DFT results

* GdCuO2 (space group R-3m): r²SCAN shifted to the HSE06 gap refractive index in the long-wavelength limit 2.09, electronic dielectric constant 4.39, n at 589 nm 2.18, birefringence in the long-wavelength limit 0.134, Δn at 589 nm 0.172, Abbe no. 16
* HfTi3Zn2 (space group P4/mmm): r2SCAN meta-GGA Ti–Zn nearest-neighbor distance 2.75 Å, Hf–Ti nearest-neighbor distance 3.00 Å
* V2CoIr (space group P4/mmm): r2SCAN meta-GGA energy width ΔE of the hyperbolic window 0.00 eV, mean imaginary part of the interband dielectric function from 800 to 2500 nm 37
* TiIrZn3 (space group P2_1/m), Ir-193 Mossbauer data: r2SCAN meta-GGA Ir isomer shift δ (vs. Ir metal) 1.00 mm/s
* Ag2HfS3 (space group C2/m): r2SCAN meta-GGA Ag 4d electron count per atom (filled states) 9.9, Ag 4d-band center vs. VBM (occupied states) -3.20 eV, Hf 5d electron count per atom (filled states) 2.5, S 3p electron count per atom (filled states) 4.8, S 3p-band center vs. VBM (occupied states) -3.25 eV
* ZrVNi (space group Amm2): r2SCAN meta-GGA Zr 4d electron count per atom (filled states) 3.2, zirconium 4d band centre (filled states only, Fermi level at zero) -1.90 eV, V 3d electron count per atom (filled states) 4.0, vanadium 3d band centre (filled states only, Fermi level at zero) -1.48 eV, Ni 3d electron count per atom (filled states) 8.8, nickel 3d band centre (filled states only, Fermi level at zero) -2.33 eV
* Yb3CoSn6 (space group Cmcm): r2SCAN meta-GGA computed band gap 0.00 eV
* Ca3InSn3 (space group C2/m), 119Sn Mössbauer spectrum: r2SCAN meta-GGA mean isomer shift δ with respect to CaSnO3 or SnO2 2.05 mm/s
* Y2AgAu4Ga3 (space group P-4m2): r2SCAN meta-GGA ρ 10.7 g/cc
* Y3Bi2Te (space group P-3m1): r²SCAN+rVV10 PDOS(EF) of yttrium 4d orbitals per eV per atom of Y 0.49, PDOS(EF) of bismuth 6s orbitals per eV per atom of Bi 0.003, PDOS(EF) of bismuth 6p orbitals per eV per atom of Bi 0.082, PDOS(EF) of tellurium 5s orbitals per eV per atom of Te 0.005, PDOS(EF) of tellurium 5p orbitals per eV per atom of Te 0.055
* KGeWO5 (space group C2/c): r²SCAN+U mean atoms-in-molecules (AIM) basin volume for K 17.2 Å3, mean atoms-in-molecules (AIM) basin volume for Ge 8.0 Å3, mean atoms-in-molecules (AIM) basin volume for W 9.8 Å3, mean atoms-in-molecules (AIM) basin volume for O 14.8 Å3
* ScZrFe4 (space group F-43m): r2SCAN meta-GGA CIELAB lightness L* 81, a* coordinate in CIELAB color space 2, b* coordinate in CIELAB colour space 4, CIELAB chroma 5
* Y4AuTeSe2 (space group P2/m): r²SCAN+rVV10 mean atomic volume 25.6 Å³ per atom
* Ag2O3 (space group Fdd2): r²SCAN shifted to the HSE06 gap index of refraction for a-polarized light (589 nm) 4.03, refractive index along the b axis at 589 nm 3.96, refractive index along the c axis at 589 nm 3.67
* Ni9In2Sb (space group P4/mmm): r2SCAN meta-GGA 11 component of the elastic stiffness tensor in Voigt notation 259 GPa, 12 component of the elastic stiffness tensor in Voigt notation 136 GPa, 13 component of the elastic stiffness tensor in Voigt notation 138 GPa, 33 component of the elastic stiffness tensor in Voigt notation 259 GPa, 44 component of the elastic stiffness tensor in Voigt notation 105 GPa, 66 component of the elastic stiffness tensor in Voigt notation 104 GPa
* Tl2GaCrCl6 (space group P-1): r²SCAN+U+rVV10 magnetization M 0.00 μB/atom
* LiSrP (space group P-6m2): r²SCAN shifted to the HSE06 gap refractive index in the long-wavelength limit 2.69, electronic dielectric constant 7.23, n at 589 nm 3.19, birefringence in the long-wavelength limit 0.237, Δn at 589 nm 0.486, direct absorption edge (α = 1 μm⁻¹) 1.77 eV
* CaLaBi6 (space group P4/mmm): r²SCAN+rVV10 Ca-site Vzz 0.14 ×10²¹ V/m², Ca quadrupolar asymmetry parameter ηQ 0.00, absolute value of eQV_zz/h at the calcium nucleus 0.140 MHz, highest NQR transition frequency for Ca 0.030 MHz, La-site Vzz 0.29 ×10²¹ V/m², La quadrupolar asymmetry parameter ηQ 0.00
* LaPdTe (space group P-6m2): r²SCAN+rVV10 11 component of the elastic stiffness tensor in Voigt notation 160 GPa, 12 component of the elastic stiffness tensor in Voigt notation 92.8 GPa, 13 component of the elastic stiffness tensor in Voigt notation 54.8 GPa, 33 component of the elastic stiffness tensor in Voigt notation 100 GPa, 44 component of the elastic stiffness tensor in Voigt notation 45.5 GPa
* Ca3Cu7Ga2 (space group R-3m): r2SCAN meta-GGA reflectivity at 450 nm 57 %, reflectivity at 550 nm 69 %, reflectivity at 633 nm 71 %, reflectivity at 650 nm 72 %
* La2PdPt3Ga4 (space group P-4m2): r2SCAN meta-GGA computed fundamental gap including spin–orbit effects 0.00 eV
* C12H10N2 (space group Pc): r²SCAN+rVV10 Bader partial charge averaged over C sites 0.16 e, Bader partial charge averaged over H sites 0.06 e, Bader partial charge averaged over N sites -1.29 e
* IrCu4Zn4 (space group I4/mmm): r2SCAN meta-GGA computed fundamental gap including spin–orbit effects 0.00 eV
* CH8GaN (space group C2/c): r²SCAN+rVV10 formation energy -0.14 eV atom⁻¹